Within RPBE, diffusion of the interstitial C along the Σ3 (112)[1-10] symmetric tilt grain boundary in L12 Al3Sc (remark: not checked against measurements) is found to have an energy change on moving the defect from bulk Al3Sc to the boundary (negative if energetically favourable) of -0.68 eV.